Computed values

Al2O3 (R-3c) (corundum-type structure, in shear on (01-12) along [01-1-1], other stresses relaxed) was studied in DFT (r2SCAN), where its minimum Al–O distance at maximum stress among atoms that are neighbors in the unstrained crystal equals 1.8 Å and its maximum Al–O bond length at peak stress (bonds as defined in the unstrained crystal) equals 2.07 Å.